DFT results

Within r²SCAN+rVV10, orthorhombic MgTe2O5(010) covered by AlB2-type YSi2(11-20) (remark: this method failed a lab check: work of separation) is found to have a work per unit area to separate the interface into two free surfaces of 0.73 J m⁻².
(11-21)-oriented Er3Si5 contact on (001)-oriented silicon, with boron substituted for silicon at the interface (1.69×10¹⁴ cm⁻²) was studied in HSE06 (remark: another sort of site lies lower; a lone dopant may differ; an idealized interface; the same calculation in r2SCAN failed its lab check), where its segregation energy relative to bulk silicon equals -0.87 eV, its interfacial segregation energy relative to bulk Er3Si5 equals -0.03 eV and its partition energy in Er3Si5 relative to Si equals -0.83 eV.
a-Hf0.6La0.4O1.8/GaN was studied in r2SCAN (remark: a learned potential made the glass), where its ρ (insulator) equals 7.774 g/cm³ and its ion-clamped dielectric constant of the insulator equals 4.109.
monolayer h-BN on Tl(10-10) was studied in r²SCAN+rVV10, where its W_ad (unrelaxed) equals 0.268 J m⁻², its interfacial spacing equals 3.379 Å, its WF of the contact equals 3.646 eV and its change in E_vac after adding the 2D layer equals -0.346 eV.
the cubic FeNi3(100)/tetragonal ZrO2(001) interface was studied in r²SCAN+rVV10 with HSE06 band edges (remark: this method failed a lab check: a barrier's change between two metals on one substrate), where its n-SBH equals 1.25 eV and its p-SBH equals 4.44 eV.
Rh on 3C-SiC(001) was studied in r2SCAN, where its interfacial energy γ equals 0.44 J m⁻².
CuInSe2 [I-42d, #122] was studied in HSE06 (remark: a coarse k-mesh leaves it low), where its clamped-ion permittivity equals 7.2. When CuInSe2 (I-42d) is measured, the electronic permittivity is 8.1 (chalcopyrite, 300 K).
cubic Li2Se(111) covered by orthorhombic NiGe(001) was studied in r²SCAN+rVV10, where its shortest interatomic distance across the interface equals 2.54 Å and its interface dipole barrier equals 1.47 eV.
a PtSn2 contact on AlSb(001) was studied in r2SCAN, where its interfacial energy γ equals 0.21 J m⁻².
Within r²SCAN+rVV10, orthorhombic BaAg2(121) covered by tetragonal Ni3P(110) is found to have a work per unit area to separate the interface into two free surfaces of 1.80 J m⁻², a shortest interatomic distance across the interface of 2.46 Å and a work function of Ni3P minus that of BaAg2 of 2.28 eV.
tetragonal AgAlSe2(101) on a tetragonal AgGaSe2(101) substrate was studied in HSE06 (remark: not checked against measurements), where its valence band step from AgGaSe2 to AgAlSe2 equals -0.30 eV and its conduction band step from AgGaSe2 to AgAlSe2 equals 0.61 eV.
tetragonal CdSnAs2(110) covered by monoclinic CuAl(11-2) was studied in r²SCAN+rVV10, where its shortest interatomic distance across the interface equals 2.43 Å and its interface dipole barrier equals -0.26 eV.